First-principles data

| formula | space group | system | theory | remark | low-temperature effective formation energy at exact stoichiometry [eV] |
|---|---|---|---|---|---|
| OsSi | Pm-3m | silicon vacancy | r2SCAN + dilute-defect thermodynamics | not checked against measurements; may not be converged with the cell's size | 0.80 |